MACE-MPA-0+D3(BJ) (machine-learned potential) gives B3 CaO an E − E_rocksalt of 236.6 meV per atom. PBEsol gives SrO (space group P63/mmc) (started as P63/mmc) an E − E_rocksalt of 73.87 meV per atom. PBEsol predicts that BaO (space group P63/m) has an E − E_rocksalt of 119.6 meV per atom. PET-MAD-S 1.6 (machine-learned potential) predicts that SrTe (space group P63/mmc) has an E − E_rocksalt of 58.76 meV per atom. LDA gives TiN (space group R3m) (remark: doubtful: it includes the strain energy of another functional's geometry) an E − E_rocksalt of 102.8 meV per atom. PET-MAD-S 1.6 (machine-learned potential) gives MgO (space group F-43m) an E − E_rocksalt of 147.9 meV per atom.